First-principles data

Crystal	System	Theory	Remark	Al 2p3/2 binding energy shift relative to the substrate peak [eV]	Al 2p3/2 XPS shift due to initial-state effects, measured from the substrate's own peak [eV]	Al 2p3/2 core-level shift from the substrate line (final-state part only) [eV]
bare amorphous Al2O3	surface Al atom (bonded to 5 O; 2.4 Å below the adsorbate-free surface's top heavy atom) beside reacted AlMe3 (split into C2H6Al (on Al and O) and CH3 (on Al)), coverage 0.90 per nm²	r²SCAN ΔSCF on r²SCAN+rVV10 geometries	its lab check passed, but had no case like this; one small patch, and a learned potential made the glass; other products may be lower	0.00	-0.11	0.11